Simulation summary

## ordered NiSe<sub>0.5</sub>S<sub>1.5</sub>, neutral Vac<sub>S</sub> center in a sheet, 36-site supercell
HSE06 results
calculated maximum gap around the Fermi energy: 0.587 eV
calculated HOMO-LUMO energy gap ΔE<sub>HL</sub>: 0.587 eV

## Ba<sub>3</sub>SrLa<sub>2</sub>O<sub>6</sub> (space group C2, No. 5)
PBEsol results
DOS within ~0.4 eV of E<sub>F</sub>: 0.262 states/eV per atom
alloy formation enthalpy from the Immm parent compounds Ba<sub>2</sub>LaO<sub>3</sub> and Sr<sub>2</sub>LaO<sub>3</sub>: 5.523 meV/atom